DFT results

Formula; Case; Theory; Minimum nonbonded I(ads)···Co(surf) distance [Å]; Largest change in I–C bond distance upon adsorption [Å]; Largest change in C–H bond distance upon adsorption [Å]; Largest change in C-C bond length on adsorption [Å]
EtI adsorbed on Co(0001), with a full layer of H in fcc hollows; 1.19 intact molecules per nm²; r2SCAN+rVV10; 3.99; 0.003; 0.003; -0.001